DFT results

Compound & Space group & System & expt. & Functional & Remark & Result \\
\hline
GeBi2Te4 & R-3m, rhombohedral & +1.5% strain along the [1-100] axis, no transverse cell relaxation & unstrained GeBi2Te4 (trigonal, R-3m): band gap = 0.19 eV & r²SCAN+rVV10 & - & theoretical E_g 0.8 eV \\
Pb2Ge3 & Imma, orthorhombic & - & - & DFT (LDA) & - & cell volume per atom 28 Å³ per atom \\
half-Heusler NbRhSn & - & uniaxial [111] strain of -0.75% & - & r²SCANh & - & theoretical lowest direct band-gap energy E_dir 1.597 eV \\
InGaBP3 & P63mc & - & - & GAM & - & minimum optical phonon frequency ω_min at the Γ point (imaginary modes negative) 44.87 cm-1 \\
RbIn4I5 & I4/m & +0.75% biaxial strain in the (001) plane & - & DFT-HSE06 & - & cell volume per atom 46 Å³ per atom \\
Al3PAsSb & Cm & at 1.5 GPa & - & DD-RSH-CAM & - & theoretical E_g 1.4 eV \\
Ba4Li3AgAs4 & Imm2, orthorhombic & - & - & DFT-PBEsol & without LO-TO splitting & ω_max(Γ) 363 cm-1 \\
TaVSi2 & P2/m, monoclinic & - & - & PET-OMAD-S (machine-learned potential) & - & formation enthalpy -0.3 eV per atom \\
SrY2F8 & C2/m, monoclinic & - & - & HLE16 & doubtful & direction-averaged hole mass m_h (harmonic mean) 5.192 mₑ \\
Mo3S3Se2Te & P3m1, trigonal & - & - & rVV10 & - & bulk modulus B 47 GPa \\
Ba2AlIn3Se4Te4 & Pm, monoclinic & - & - & r²SCAN+D3(BJ)-ATM & - & cell volume per atom 34 Å³ per atom \\
Au3Ag2In & P-6m2, hexagonal & - & - & DFT-PBEsol & - & bulk modulus B 123 GPa \\